| Compound | Symmetry | Theory | Largest Pockels coefficient [pm/V] | Largest n3r [pm/V] | Largest n3r over the permittivity along the field [pm/V] |
|---|---|---|---|---|---|
| orthorhombic CsDySiS4 | P2_12_12_1 | r²SCAN and r²SCAN+rVV10 | 0.70 | 6.05 | 0.65 |
| hexagonal LuTa7O19 | P-6c2 | DFT (r2SCAN) | 0.09 | 1.04 | 0.03 |